* ScAuS2 in P3m1: r2SCAN lowest optical phonon at the zone centre (negative if imaginary) -79.84 cm⁻¹, mean electronic relative permittivity 9.545, long-wavelength refractive index (mean over directions) 3.090
* Au2CdSiSe3Te in Cm: r2SCAN lowest optical phonon at the zone centre (negative if imaginary) -40.36 cm⁻¹
* Ti2CSi in P63/mmc, +1.5% biaxial strain in the (0001) plane: PET-MAD-S 1.6 (machine-learned potential) lowest optical phonon at the zone centre (negative if imaginary) 122.1 cm⁻¹
* ordered Cd0.2Hg0.4Zn0.4S in I-4m2: r2SCAN lowest optical phonon at the zone centre (negative if imaginary) 21.68 cm⁻¹